Calculated properties

Task: estimate the DFT (r2SCAN) result for Y5Cu4Au (space group P4/mmm).
Answer: plasma frequency 4.91 eV, r.m.s. Fermi speed 6.10 ×10⁵ m/s, product of resistivity and mean free path 12.7 ×10⁻¹⁶ Ω m², minimum plasma frequency 4.41 eV, ω_p,max 5.14 eV and product of resistivity and electron mean free path along the most favourable axis 11.3 ×10⁻¹⁶ Ω m²

Task: estimate the DFT (r2SCAN) result for IrPdSn4 (space group P4/mmm).
Answer: plasma frequency 5.13 eV, r.m.s. Fermi speed 8.47 ×10⁵ m/s, product of resistivity and mean free path 17.1 ×10⁻¹⁶ Ω m², minimum plasma frequency 4.71 eV, ω_p,max 5.32 eV and product of resistivity and electron mean free path along the most favourable axis 16.1 ×10⁻¹⁶ Ω m²

Task: estimate the DFT (r2SCAN) result for Y2Ni4PdGa3 (space group P-4m2).
Answer: plasma frequency 4.04 eV, r.m.s. Fermi speed 4.70 ×10⁵ m/s, product of resistivity and mean free path 15.0 ×10⁻¹⁶ Ω m², minimum plasma frequency 3.10 eV, ω_p,max 4.44 eV and product of resistivity and electron mean free path along the most favourable axis 12.5 ×10⁻¹⁶ Ω m²

Task: estimate the DFT (r2SCAN) result for Ac3I2O10 (space group I4/mmm).
Answer: plasma frequency 0.71 eV, r.m.s. Fermi speed 1.55 ×10⁵ m/s, product of resistivity and mean free path 155 ×10⁻¹⁶ Ω m², minimum plasma frequency 0.63 eV, ω_p,max 0.76 eV and product of resistivity and electron mean free path along the most favourable axis 130 ×10⁻¹⁶ Ω m²

Q: What does DFT (r2SCAN) give for Ba5La (space group Cm)?
A: The plasma frequency is 1.71 eV, the r.m.s. Fermi speed is 2.96 ×10⁵ m/s, the product of resistivity and mean free path is 53.8 ×10⁻¹⁶ Ω m², the minimum plasma frequency is 1.05 eV, the ω_p,max is 2.42 eV and the product of resistivity and electron mean free path along the most favourable axis is 28.2 ×10⁻¹⁶ Ω m².

Task: estimate the DFT (r2SCAN) result for NbCuZn (space group P21/m).
Answer: plasma frequency 5.01 eV, r.m.s. Fermi speed 5.22 ×10⁵ m/s, product of resistivity and mean free path 10.9 ×10⁻¹⁶ Ω m², minimum plasma frequency 4.15 eV, ω_p,max 5.40 eV and product of resistivity and electron mean free path along the most favourable axis 9.15 ×10⁻¹⁶ Ω m²

Task: estimate the DFT (r2SCAN) result for PrBe13 (space group Fm-3c).
Answer: plasma frequency 4.12 eV, r.m.s. Fermi speed 5.93 ×10⁵ m/s and product of resistivity and mean free path 18.4 ×10⁻¹⁶ Ω m²

Q: What does DFT (r2SCAN) give for LaCoNb2N4 (space group Cmcm)?
A: The plasma frequency is 1.58 eV, the r.m.s. Fermi speed is 2.54 ×10⁵ m/s, the product of resistivity and mean free path is 54.8 ×10⁻¹⁶ Ω m², the minimum plasma frequency is 0.46 eV, the ω_p,max is 2.48 eV and the product of resistivity and electron mean free path along the most favourable axis is 24.3 ×10⁻¹⁶ Ω m².

Task: estimate the DFT (r2SCAN) result for Ca3AuGe3 (space group C2/m).
Answer: plasma frequency 2.63 eV, r.m.s. Fermi speed 5.11 ×10⁵ m/s, product of resistivity and mean free path 38.7 ×10⁻¹⁶ Ω m², minimum plasma frequency 1.41 eV, ω_p,max 3.65 eV and product of resistivity and electron mean free path along the most favourable axis 22.1 ×10⁻¹⁶ Ω m²

Q: What does DFT (r2SCAN) give for NiAgAu2 (space group P4/mmm)?
A: The plasma frequency is 3.56 eV, the r.m.s. Fermi speed is 5.08 ×10⁵ m/s, the product of resistivity and mean free path is 23.8 ×10⁻¹⁶ Ω m², the minimum plasma frequency is 3.35 eV, the ω_p,max is 3.66 eV and the product of resistivity and electron mean free path along the most favourable axis is 21.6 ×10⁻¹⁶ Ω m².

Task: estimate the DFT (r2SCAN) result for Ti3Fe2Pd2As4 (space group Pm).
Answer: plasma frequency 1.13 eV, r.m.s. Fermi speed 1.92 ×10⁵ m/s, product of resistivity and mean free path 78.6 ×10⁻¹⁶ Ω m², minimum plasma frequency 0.92 eV, ω_p,max 1.26 eV and product of resistivity and electron mean free path along the most favourable axis 66.5 ×10⁻¹⁶ Ω m²

Task: estimate the DFT (r2SCAN) result for Ce2Cr2Si2C (space group C2/m).
Answer: plasma frequency 1.24 eV, r.m.s. Fermi speed 1.13 ×10⁵ m/s, product of resistivity and mean free path 39.9 ×10⁻¹⁶ Ω m², minimum plasma frequency 0.94 eV, ω_p,max 1.51 eV and product of resistivity and electron mean free path along the most favourable axis 27.9 ×10⁻¹⁶ Ω m²

Task: estimate the DFT (r2SCAN) result for V5Rh6Ge (space group Immm).
Answer: plasma frequency 2.06 eV, r.m.s. Fermi speed 2.62 ×10⁵ m/s, product of resistivity and mean free path 32.9 ×10⁻¹⁶ Ω m², minimum plasma frequency 1.40 eV, ω_p,max 2.42 eV and product of resistivity and electron mean free path along the most favourable axis 23.2 ×10⁻¹⁶ Ω m²

Q: What does DFT (r2SCAN) give for Co2Ni3Pt3 (space group Pmmm)?
A: The plasma frequency is 5.80 eV, the r.m.s. Fermi speed is 4.44 ×10⁵ m/s, the product of resistivity and mean free path is 8.27 ×10⁻¹⁶ Ω m², the minimum plasma frequency is 5.74 eV, the ω_p,max is 5.87 eV and the product of resistivity and electron mean free path along the most favourable axis is 7.96 ×10⁻¹⁶ Ω m².

Task: estimate the DFT (r2SCAN) result for Laves phase Mg2Cu3Si.
Answer: plasma frequency 5.32 eV, r.m.s. Fermi speed 8.48 ×10⁵ m/s, product of resistivity and mean free path 15.0 ×10⁻¹⁶ Ω m², minimum plasma frequency 4.58 eV, ω_p,max 6.57 eV and product of resistivity and electron mean free path along the most favourable axis 9.74 ×10⁻¹⁶ Ω m²

Task: estimate the DFT (r2SCAN) result for Ca2Rh3PtGe4 (space group P-4m2).
Answer: plasma frequency 4.04 eV, r.m.s. Fermi speed 4.32 ×10⁵ m/s, product of resistivity and mean free path 14.3 ×10⁻¹⁶ Ω m², minimum plasma frequency 2.94 eV, ω_p,max 4.49 eV and product of resistivity and electron mean free path along the most favourable axis 11.9 ×10⁻¹⁶ Ω m²

Task: estimate the DFT (r2SCAN) result for Zr2Rh4In3 (space group C2/m).
Answer: plasma frequency 3.78 eV, r.m.s. Fermi speed 5.74 ×10⁵ m/s, product of resistivity and mean free path 20.3 ×10⁻¹⁶ Ω m², minimum plasma frequency 2.70 eV, ω_p,max 5.32 eV and product of resistivity and electron mean free path along the most favourable axis 10.7 ×10⁻¹⁶ Ω m²

Task: estimate the DFT (r2SCAN) result for LaPtGa (space group P-6m2).
Answer: plasma frequency 4.63 eV, r.m.s. Fermi speed 5.64 ×10⁵ m/s, product of resistivity and mean free path 13.5 ×10⁻¹⁶ Ω m², minimum plasma frequency 4.34 eV, ω_p,max 4.76 eV and product of resistivity and electron mean free path along the most favourable axis 12.1 ×10⁻¹⁶ Ω m²

Task: estimate the DFT (r2SCAN) result for Pd3Ag5 (space group Cmmm).
Answer: plasma frequency 6.70 eV, r.m.s. Fermi speed 10.2 ×10⁵ m/s, product of resistivity and mean free path 11.4 ×10⁻¹⁶ Ω m², minimum plasma frequency 6.67 eV, ω_p,max 6.73 eV and product of resistivity and electron mean free path along the most favourable axis 11.0 ×10⁻¹⁶ Ω m²

Task: estimate the DFT (r2SCAN) result for Nb2W (space group Fmmm).
Answer: plasma frequency 7.71 eV, r.m.s. Fermi speed 6.35 ×10⁵ m/s, product of resistivity and mean free path 5.88 ×10⁻¹⁶ Ω m², minimum plasma frequency 7.30 eV, ω_p,max 8.34 eV and product of resistivity and electron mean free path along the most favourable axis 5.26 ×10⁻¹⁶ Ω m²

Q: What does DFT (r2SCAN) give for Ti2Si3 (space group Fmmm)?
A: The plasma frequency is 2.34 eV, the r.m.s. Fermi speed is 3.89 ×10⁵ m/s, the product of resistivity and mean free path is 36.1 ×10⁻¹⁶ Ω m², the minimum plasma frequency is 2.11 eV, the ω_p,max is 2.63 eV and the product of resistivity and electron mean free path along the most favourable axis is 29.4 ×10⁻¹⁶ Ω m².

Task: estimate the DFT (r2SCAN) result for Sc2TaIr9 (space group P4/mmm).
Answer: plasma frequency 5.23 eV, r.m.s. Fermi speed 4.11 ×10⁵ m/s, product of resistivity and mean free path 8.53 ×10⁻¹⁶ Ω m², minimum plasma frequency 4.80 eV, ω_p,max 5.43 eV and product of resistivity and electron mean free path along the most favourable axis 7.80 ×10⁻¹⁶ Ω m²

Task: estimate the DFT (r2SCAN) result for Zr3Ir2PtAl3 (space group P-62m).
Answer: plasma frequency 3.83 eV, r.m.s. Fermi speed 4.86 ×10⁵ m/s, product of resistivity and mean free path 17.7 ×10⁻¹⁶ Ω m², minimum plasma frequency 2.06 eV, ω_p,max 5.96 eV and product of resistivity and electron mean free path along the most favourable axis 7.75 ×10⁻¹⁶ Ω m²

Q: What does DFT (r2SCAN) give for Ca2Zn3Sn (space group Fmmm)?
A: The plasma frequency is 3.34 eV, the r.m.s. Fermi speed is 5.20 ×10⁵ m/s, the product of resistivity and mean free path is 24.6 ×10⁻¹⁶ Ω m², the minimum plasma frequency is 2.99 eV, the ω_p,max is 3.63 eV and the product of resistivity and electron mean free path along the most favourable axis is 20.3 ×10⁻¹⁶ Ω m².

Q: What does DFT (r2SCAN) give for Cu5Si (space group P-62m)?
A: The plasma frequency is 7.14 eV, the r.m.s. Fermi speed is 8.46 ×10⁵ m/s, the product of resistivity and mean free path is 8.44 ×10⁻¹⁶ Ω m², the minimum plasma frequency is 6.65 eV, the ω_p,max is 8.03 eV and the product of resistivity and electron mean free path along the most favourable axis is 7.41 ×10⁻¹⁶ Ω m².

Q: What does DFT (r2SCAN) give for W4Pt5Cu (space group P4/mmm)?
A: The plasma frequency is 5.34 eV, the r.m.s. Fermi speed is 5.46 ×10⁵ m/s, the product of resistivity and mean free path is 10.7 ×10⁻¹⁶ Ω m², the minimum plasma frequency is 3.67 eV, the ω_p,max is 6.00 eV and the product of resistivity and electron mean free path along the most favourable axis is 8.45 ×10⁻¹⁶ Ω m².

Q: What does DFT (r2SCAN) give for Ag (space group R-3m)?
A: The plasma frequency is 9.21 eV, the r.m.s. Fermi speed is 14.4 ×10⁵ m/s, the product of resistivity and mean free path is 8.56 ×10⁻¹⁶ Ω m², the minimum plasma frequency is 9.20 eV, the ω_p,max is 9.23 eV and the product of resistivity and electron mean free path along the most favourable axis is 8.28 ×10⁻¹⁶ Ω m².
Measurements on Ag (Fm-3m) find a plasma energy of 9.2 eV (Drude plasma energy).

Q: What does DFT (r2SCAN) give for Pt3SnBi2 (space group Cmcm)?
A: The plasma frequency is 4.81 eV, the r.m.s. Fermi speed is 6.85 ×10⁵ m/s, the product of resistivity and mean free path is 15.5 ×10⁻¹⁶ Ω m², the minimum plasma frequency is 4.74 eV, the ω_p,max is 4.87 eV and the product of resistivity and electron mean free path along the most favourable axis is 14.9 ×10⁻¹⁶ Ω m².

Task: estimate the DFT (r2SCAN) result for Ni3PdO (space group Pm-3m).
Answer: plasma frequency 2.65 eV, r.m.s. Fermi speed 2.06 ×10⁵ m/s, product of resistivity and mean free path 16.3 ×10⁻¹⁶ Ω m² and transport spin polarisation -46 %

Q: What does DFT (r2SCAN) give for Ce2Rh6P (space group Fm-3m)?
A: The plasma frequency is 2.93 eV, the r.m.s. Fermi speed is 2.89 ×10⁵ m/s and the product of resistivity and mean free path is 18.2 ×10⁻¹⁶ Ω m².

Q: What does DFT (r2SCAN) give for Ba2Pd3In (space group R-3m)?
A: The plasma frequency is 3.37 eV, the r.m.s. Fermi speed is 4.02 ×10⁵ m/s, the product of resistivity and mean free path is 18.8 ×10⁻¹⁶ Ω m², the minimum plasma frequency is 3.29 eV, the ω_p,max is 3.53 eV and the product of resistivity and electron mean free path along the most favourable axis is 14.6 ×10⁻¹⁶ Ω m².

Task: estimate the DFT (r2SCAN) result for HfZrPt2 (space group Amm2).
Answer: plasma frequency 3.85 eV, r.m.s. Fermi speed 5.35 ×10⁵ m/s, product of resistivity and mean free path 18.5 ×10⁻¹⁶ Ω m², minimum plasma frequency 3.29 eV, ω_p,max 4.62 eV and product of resistivity and electron mean free path along the most favourable axis 13.4 ×10⁻¹⁶ Ω m²